{"compound": "clean Mo(110)", "system": "surface Mo atom (bonded to 10 Mo, and to C of the adsorbate; 0.1 Å above the adsorbate-free surface's top heavy atom) beside intact adsorbed MeCHO, coverage = 0.89/nm2", "method": "r2SCAN on r2SCAN+rVV10 geometries", "atoms-in-molecules (AIM) charge on Mo in the ground state [e]": 0.16, "net Bader charge of the core-ionized molybdenum atom, core-hole charge included [e]": -0.27}